At the DD-PBE0 + transition-state theory with r²SCAN prefactors level, interstitial H in amorphous InGaZnO4 of low density (4.75 g/cm³) (168-atom sample no. 8) (remark: a learned potential made the glass; the activation energy is too high, to judge by measurements) shows a log10 of the defect's diffusivity in cm²/s (at 100 °C, Fermi level at the conduction band minimum, with trapping at charge -1) of -31.9, a log10 of the defect's diffusivity in cm²/s (at 200 °C, Fermi level at the conduction band minimum, with trapping at charge -1) of -25.6, a log10 of the defect's diffusivity in cm²/s (at 300 °C, Fermi level at the conduction band minimum, with trapping at charge -1) of -21.5 and a log10 of the defect's diffusivity in cm²/s (at 400 °C, Fermi level at the conduction band minimum, with trapping at charge -1) of -18.6.